Computed values

r2SCAN+rVV10 with HSE06 band edges gives the Mo(110)/AgGaS2(110) contact (remark: this method failed a lab check: a barrier's change between two metals on one substrate) a Schottky barrier to the conduction band of 0.28 eV and a Schottky barrier to the valence band of 1.99 eV.